First-principles data

crystal & system & method & remark & result \\
\hline
diamond cubic silicon & La diffusing interstitially, path: the lowest for long-range travel, charge +3 & r2SCAN & a change of spin could lower the barrier; this method missed its lab check & activation volume for migration (positive when the barrier increases with pressure) 0.2 Å3; minimum ∂E_m/∂ε_biax over orientations, (001) plane, tensile strain positive -49 meV/%; strain derivative of the migration barrier for biaxial strain in the (001) plane (tensile positive), maximum over orientations 23 meV/%; minimum strain derivative of the migration barrier over orientations, uniaxial stress along [110] (tensile strain positive) -95 meV/%; maximum strain derivative of the migration barrier over orientations, uniaxial stress along [110] (tensile strain positive) 51 meV/% \\
chlorinated monoclinic HfO2(-111), with 9.2 Cl per nm² & reaction HfBr3* + Cl* + HBr(g) → HfBr4* + HCl(g) at a top Hf atom (originally bonded to 4 O and 3 Cl), 1.31 nm² cell & ωB97M-V//r2SCAN+rVV10 & not checked against measurements; includes the strain of a crowded layer; may include a rearrangement of the surface & reaction energy of ligand uptake 0.00 eV \\
low-cristobalite SiO2(101) carrying 4.9 single silanol (≡Si–OH) sites per nm² & etch step (*O)3Si(OCH3) + H2O(g) → (*O)3Si(OH) + CH3OH(g) (H2O replacing OCH3), 1.63 nm² cell & HSE06-D3(BJ)//r2SCAN+rVV10 with a ωB97M-V cluster correction & r2SCAN+rVV10 missed its lab check on barriers & E_a (from the adsorbed state) 1.66 eV; transition-state energy minus the sum of the isolated reactant energies 0.98 eV; energy barrier for the back reaction from the adsorbed product complex 1.50 eV \\
low-density a-InGaZnO4 (ρ = 5.24 g/cm³) & mean spectrum of 8 random O atoms, defect-free, quenched sample 3, 1 eV broadening, energy scale calibrated to ZnO's measured peak & r2SCAN with half a core hole & such values missed their lab check; a learned potential made the glass & onset energy of the oxygen K-edge NEXAFS spectrum at the 0.25 Mb level 531.98 eV; O K-edge absorption centroid position in the 528–548 eV window 538.82 eV; O K-edge absorption peak energy (single peak) 537.9 eV \\
Mo(110) bearing 3.6 terrace Cl per nm² & etch step *MoOCl2 + *Cl → MoOCl3(g) (the Mo is an adatom, and takes Cl from the terrace), 1.12 nm² cell & RPBE//r2SCAN+rVV10 & not checked against measurements; the open-shell product is less sure & ΔE_rxn including desorption of the products 3.39 eV \\
CH3N(CH2)CH3* → CH3N(CH)CH3* + H* on Ru(0001) & - & harmonic transition-state theory on RPBE//rev-vdW-DF2 & - & log10 of the forward rate constant in s⁻¹ at 200 °C 10.3; log10 of the forward rate constant in s⁻¹ at 300 °C 10.8; log10 of the forward rate constant in s⁻¹ at 400 °C 11.1; log10 of the reverse rate constant in s⁻¹ at 300 °C, per site at unit coverages 7.8 \\
rutile niobium dioxide & r2SCAN structure & PBEsol + Boltzmann transport with a constant relaxation time & the same calculation in r2SCAN missed its lab check on Hall coefficients for a constant mean free path; the lattice has imaginary phonons at 295 K in one or more functionals; so anisotropic that a polycrystal's value can lie far from the mean & normal Hall coefficient at 295 K (low field along a, negative for n-type conduction) -1.49 ×10⁻¹⁰ m³/C; ordinary part of the weak-field Hall coefficient at 295 K for H//c (R_H < 0 if electron-like) -1.33 ×10⁻¹⁰ m³/C; orientation-averaged normal Hall coefficient at 295 K (low field, negative for n-type conduction) -1.44 ×10⁻¹⁰ m³/C \\
Ir(111) slab with a p(2×2) array of O adatoms in threefold fcc positions (¼ monolayer) & Mo atom (in C5MoO5; bonded to 3 C and 2 O, and to 3 Ir of the surface) of reacted Mo(CO)6 (split into C5MoO5 (on Ir and O) and CO (on Ir)), coverage 0.98 per nm² & r2SCAN ΔSCF on r2SCAN+rVV10 geometries & not checked against measurements; other products may be lower; less sure for a transition metal in a compound & vacuum-referenced Mo 3d5/2 binding-energy shift from Mo bonded to 6 C in gas-phase molybdenum hexacarbonyl (using the adsorbate-free surface's work function) -0.88 eV; initial-state part of the Mo 3d5/2 shift (relative to Mo bonded to 6 C in gaseous hexacarbonylmolybdenum, after adding the adsorbate-free surface's work function) 1.88 eV; final-state (screening) part of the Mo 3d5/2 shift (relative to Mo bonded to 6 C in gaseous hexacarbonylmolybdenum, after adding the adsorbate-free surface's work function) -2.76 eV \\
displacement of 2 H2O from [Co(H2O)6]²⁺(aq) by C2H6O7P2²⁻(aq) to form [Co(C2H6O7P2)(H2O)4](aq) & ligand, in any protonation state: 1-hydroxyethane-1,1-diphosphonate & LC-ωPBE-D3(BJ)/SMD//B3LYP-D4 with no outer waters & the same calculation in ωB97M-V/SMD missed its lab check; the method's mean absolute error on like measurements is 8.8 log units & binding constant expressed as log10 K at 25 °C 14.7 \\
isolated Co adatom on strained Ni(111) (in-plane ε_xx = ε_yy = −1.5%) & - & transition-state theory on RPBE & not checked against measurements & Γ_hop per path in the easiest direction at 25 °C 7.4e+10 s⁻¹ \\
amorphous In-Ga-Zn oxide (In:Ga:Zn = 1:3:2) & O atom (bonded to 3 Ga; 3.85 Å from the defect) at interstitial H (charge +1; as a hydroxyl; nearest metals Ga at 2.5 Å, In at 2.6 Å, Zn at 2.7 Å, Ga at 2.9 Å and Ga at 3.3 Å) & LAK on r2SCAN geometries & such values missed their lab check; a learned potential made the glass & oxygen-17 quadrupolar coupling C_Q 5.37 MHz \\
NO precursor or reactant on a fluorinated monoclinic ZrO2(-111) surface with 18.0 fluorine atoms per nm² & coverage 0.75 per nm², intact & HSE06-D3//r2SCAN+rVV10 & not checked against measurements; the surface is metastable, as it has a lower form & adsorption energy, negative when adsorption is favourable -0.35 eV \\
aqueous [Zn(NH2OH)2(H2O)4]²⁺ & octahedral, singlet, ligand bound by 1 O on N and 1 amine N, protonated at O on N and amine N; ligand, in any protonation state: hydroxylamine & B3LYP-D4/C-PCM with no outer waters & a structure keeps a stray imaginary mode & O–H bond length for the most positively charged H 0.971 Å; zero-point vibrational energy 486.1 kJ mol⁻¹; co-ordination number of the zinc centre 6 \\
adsorbed AlH(CH3)2Cl on Al/Rh-terminated RhAl(110) & - & optB88-vdW//rev-vdW-DF2 & the same calculation in rev-vdW-DF2 missed its lab check; a bond is so stretched that an adsorbate may be little more than its pieces; some starts fell apart, so it may be short-lived & formation energy relative to Al(s), CH4(g), HCl(g) and H2(g) -2.06 eV \\
amorphous MoO3 with 4.1 OH/nm² (model of the native oxide on Mo) & reaction O-H* + RuO4 → O* and (RuO4·H)*, 1.46 nm² cell & r2SCAN+rVV10 & one patch of a glass that a learned potential made & q_B(reacting H, TS) from Bader charge analysis 0.66 e \\